Simulation summary

crystal; symmetry; system; method; remark; result
KBa2TlI6; R3; Na substituting for Ba (site 1 of 2), 1 in 8; HSE06; -; "lattice constant a 8.797 Å; lattice constant c 23.21 Å; mean distance from the doped site to its 6 nearest neighbours 3.385 Å; change in volume per atom -2.482 %"
InGa₃N₂As₂(112̄0) surface; P3m1; film 3.6 angstroms in thickness; HSE03; -; calculated smallest direct gap 2.473 eV
Rh₅Ge₂Si(100) surface; Pbam; film 8.1 angstroms in thickness; PBEsol; -; work function 4.58 eV
Sn₅Si₇; Pmm2; neutral silicon vacancy (site 4 of 7), simulation box of 24 atoms; HSE06; doubtful: the moment doesn't fit the electron count, so bands are partly filled on this k-mesh; "calculated gap between filled and empty levels 0.000 eV; net spin moment of the cell 0.500 μB; largest spin moment on one atom 0.056 μB"
Sc2Hf3Zr3N8; Fmmm; -; r2SCAN; -; volume 11.7 Å³ per atom
Ba₃Tb₂O₅Cl₂; I4/mmm; -; r2SCAN; -; largest spin moment on one atom 5.833 μB
KNbO3; P4mm; Cr substituting for Nb, 16.7% Cr; r2SCAN; -; "net spin moment of the cell 0.999 μB; largest spin moment on one atom 1.048 μB"
Rb₂IBrF₂; Cmcm; -; r2SCAN-L; -; mean electron effective mass 1.01 electron masses
tetraberyllium boride; P4/nmm; neutral beryllium vacancy (11-fold site), simulation box of 40 atoms; MS-B86bl; -; density of states within about 0.4 eV of the Fermi level 0.108 states/eV per atom
V₂Pd₈As; P1̄; gold at the palladium position (next to 1 As), 1 of 24 replaced; r2SCAN; -; "lattice constant a 4.105 Å; lattice constant b 5.402 Å; lattice constant c 8.233 Å; mean distance from the doped site to its nearest neighbour 2.625 Å; change in volume per atom 0.688 %"
Bi2Te3-type diindium tritelluride; -; cadmium at the indium position, 1 of 14 replaced; rVV10; -; substitution energy 0.23 eV
La3Cu2Zn; P4/mmm; -; PET-OMAD-S (machine-learned potential); -; volume 23.6 Å³ per atom
FeCoNi₃(010) surface; Cmcm; film 17.3 angstroms in thickness; LDA; doubtful: it includes the strain energy of another functional's geometry; surface energy 3.30 J/m²
SrRhGa(100) surface; P4/nmm; film 8.7 angstroms in thickness; PBEsol; -; surface energy 1.04 J/m²
BaSr₂Pd; Cmcm; -; r2SCAN-L; -; density of states within about 0.2 eV of the Fermi level 0.622 states/eV per atom
Sc₂Zr₃Zn₂; R3m; -; r2SCAN; doubtful: the average over energy may be far from the value at the Fermi level itself, and can even change the other way; density of states within about 0.2 eV of the Fermi level 0.510 states/eV per atom